DFT results

1. gas-phase electron-impact dissociative ionization Al(CF3)2 + e⁻ → CF3⁺ + Al(CF3) + 2e⁻: B2GP-PLYP-D3(BJ)//ωB97X-D3(BJ) (remark: not checked against measurements) thermodynamic energy threshold E_thr at 0 K 10.64 eV
2. the gas-phase dissociative ionization e⁻ + SiF3(NHtBu) → SiF2(NHtBu) + F⁺ + 2 e⁻: B2GP-PLYP-D3(BJ)//ωB97X-D3(BJ) (remark: not checked against measurements) thermodynamic energy threshold E_thr at 0 K 24.34 eV
3. gas-phase dissociative ionization e⁻ + nPrOH → CH3CH2CHOH + H⁺ + 2 e⁻, parent molecule: 1-propanol: ωB97M-V//ωB97X-D3(BJ) thermodynamic energy threshold E_thr at 0 K 17.45 eV
4. dissociative electron capture by gaseous SiH2(OH) to form the SiH2⁻ anion and neutral OH: PBE0-D3(BJ)//ωB97X-D3(BJ) (remark: not checked against measurements) thermodynamic energy threshold E_thr at 0 K 3.07 eV
5. electron-impact dissociative attachment of BrCN gas forming CN and Br⁻, parent molecule: cyanogen bromide: ωB97M-V//ωB97X-D3(BJ) (remark: not checked against measurements) thermodynamic energy threshold E_thr at 0 K 0.72 eV
6. gas-phase dissociative electron attachment e⁻ + Zn(OH)(iPr-amd) → Zn(OH)⁻ + iPr-amd, iPr-amd: N,N'-diisopropylacetamidinato: B2GP-PLYP-D3(BJ)//ωB97X-D3(BJ) (remark: not checked against measurements) thermodynamic energy threshold E_thr at 0 K 2.36 eV
7. electron-impact dissociative attachment of HCHO gas forming CH2 and O⁻: r2SCAN-D4//ωB97X-D3(BJ) (remark: not checked against measurements) thermodynamic energy threshold E_thr at 0 K 5.90 eV
8. gas-phase ion-pair process e⁻ + RhH(PF3)4 → RhH(PF3)3⁺ + PF3⁻ + e⁻: ωB97M-V//ωB97X-D3(BJ) (remark: not checked against measurements) thermodynamic energy threshold E_thr at 0 K 9.97 eV
9. electron-impact dissociative attachment of FeH2(CO)2 gas forming FeH(CO)2 and H⁻: CCSD(T)//ωB97X-D3(BJ) (remark: not checked against measurements; some of this molecule's thresholds have a large triples correction; a ground state's spin is unsure) thermodynamic energy threshold E_thr at 0 K 1.92 eV
10. gas-phase dissociative ionization e⁻ + MgMe(NH2) → Mg(NH2)⁺ + CH3 + 2 e⁻: CCSD(T)//ωB97X-D3(BJ) (remark: not checked against measurements) thermodynamic energy threshold E_thr at 0 K 9.83 eV
11. the gas-phase dissociative ionization e⁻ + CuFCl → CuCl + F⁺ + 2 e⁻: ωB97M-V//ωB97X-D3(BJ) (remark: not checked against measurements) thermodynamic energy threshold E_thr at 0 K 20.74 eV
12. gas-phase dissociative ionization e⁻ + LuMe → Lu + CH3⁺ + 2 e⁻: r2SCAN-D4//ωB97X-D3(BJ) (remark: not checked against measurements; an atom's spin-orbit lowering may be too small) thermodynamic energy threshold E_thr at 0 K 13.07 eV
13. gas-phase dissociative ionization e⁻ + ZrEtCl → ZrCl + C2H5⁺ + 2 e⁻: B2GP-PLYP-D3(BJ)//ωB97X-D3(BJ) (remark: not checked against measurements; a ground state's spin is unsure) thermodynamic energy threshold E_thr at 0 K 11.10 eV
14. the gas-phase dissociative ionization e⁻ + CaF2 → CaF⁺ + F + 2 e⁻: ωB97M-V//ωB97X-D3(BJ) (remark: not checked against measurements) thermodynamic energy threshold E_thr at 0 K 11.77 eV
15. the gas-phase dissociative ionization e⁻ + ZrF(OH)3 → Zr(OH)3 + F⁺ + 2 e⁻: r2SCAN-D4//ωB97X-D3(BJ) (remark: not checked against measurements) thermodynamic energy threshold E_thr at 0 K 24.18 eV
16. gas-phase dissociative electron attachment e⁻ + SnMe2(OH) → SnMe2⁻ + OH: PBE0-D3(BJ)//ωB97X-D3(BJ) (remark: not checked against measurements) thermodynamic energy threshold E_thr at 0 K 2.02 eV